- F(ads) on the Pd (111) facet, 1.7 F/nm², most stable site: rev-vdW-DF2 frequency ν of the softest of the three localized F modes with the host held fixed 93 cm-1, ν_mid(F) (middle of 3 modes, fixed host) 111 cm-1, highest of three vibrational eigenfrequencies with only the F atom free to move 288 cm-1
- F/Mo(111) penetration TS, F coverage 1.9 atoms/nm², between the most stable surface site and the most stable subsurface site up to 2.15 Å deep: rev-vdW-DF2 lower of the two F vibrational frequencies perpendicular to the path (host atoms fixed) 222 cm-1, higher frequency of the two F modes orthogonal to the reaction coordinate in a rigid host 388 cm-1